formula; symmetry; system; functional; remark; electron effective mass m* [m_0]; lab value
2H-AlP; -; under biaxial strain of -3.6% in the (112̄0) plane; WC; -; 0.33; -
BaSrTi₂O₆; I4mm; under biaxial strain of -1.2% in the (001) plane; DFT-r2SCAN; -; 0.64; -
θ-Al₂O₃; -; -; PW91; -; 0.38; -
rhombohedral BaTiO₃; -; under biaxial strain of +3% in the (0001) plane; DFT-PBE; -; 2.44; BaTiO3 (P4mm): electron mass 6.5 m_e (n-type)
ordered Ga₀.₇₅Al₀.₂₅N; Pm; ε_[010] = +1.2%, uniaxial; vdW-DF-C09; -; 0.21; -
Sr₂ZrTiO₆; P4/mmm; under 6 GPa; DFT-PBE; -; 0.60; -
KAlSiO4; P31c; -; AM05; -; 0.48; -
WMoS₂Se₂; P6̄m2; -; DFT (LDA); -; 0.62; -
BaCaTi2O6; P4/mmm; -; WC; -; 0.55; -
In2GaAlO6; Cm; +1.5% biaxial strain in the (001) plane; DFT-PBEsol; -; 0.21; -
ordered ZnSe₀.₅Te₀.₅; Pm; under biaxial strain of -2.25% in the (001) plane; DFT-PBE; -; 0.10; -
La₅YO₉; Cm; -; DFT-r2SCAN; -; 1.33; -
PbGeSSe; Pmc21; -1.5% biaxial strain in the (010) plane, other dimensions held; DFT (LDA); doubtful; 0.20; -
Cu2InGaO4; P2/m; -; DFT-PBE; -; 0.48; -
Y₂ZnP₂Br₂; R3m; fixed Y₂CdP₂Br₂ cell; AM05; doubtful: the gap is so narrow that the bands may be inverted; 0.21; -
2H-SiC; P63mc; -0.5% uniaxial strain along [0001]; DFT-r2SCAN; -; 0.35; unstrained SiC (phase not stated): electron mass 0.6 m_e (mean value)
Pb₂ZrHfO₆; Pmm2; -; optB88-vdW; -; 0.32; -
ordered Mg₀.₅Cd₀.₅Te; P3m1; -; PBE+SOC; -; 0.12; -
Ba₂ZrSnO₆; P4/mmm; -; WC; -; 0.38; -
orthorhombic ZnSiN2; Pna21; at 10 GPa; DFT-PBEsol; -; 0.36; -
SnZnO₂; P4mm; -; PBE+D3(BJ); doubtful; 0.32; -
ordered In₀.₇₅Ga₀.₂₅Se; P3m1; ε = +1% along [0001], all other strain components zero; DFT (LDA); -; 0.07; -
Sc₂AsPO₈; I4̄m2; -; DFT-r2SCAN; doubtful; 0.89; -
ordered Mg₀.₅Zn₀.₅Se; P3m1; -; PBEsol+U; -; 0.13; -
Al₅C₃N; P6₃/mmc; -; DFT-PBE; -; 0.35; -
CdInGaO4; Imma; -; DFT (LDA); -; 0.14; -
HfSiC2; R3m; -; DFT-PBEsol; -; 0.85; -
Pb2SnZr3O9; P-3m1; on the lattice of Pb2SnTi3O9; DFT-r2SCAN; -; 0.25; -
CsCu₂Br₃; Cmcm; -; WC; doubtful: it relaxed to a cell whose proportions differ from the given one's by over 8%; 0.31; -
NaCuO; I4/mmm; -; RPBE; -; 0.63; -
Mg4CuGaO6; P2/m; at 8 GPa; mBJ; -; 0.50; -
NaO; Immm; -; r2SCAN+D3(BJ); -; 0.75; -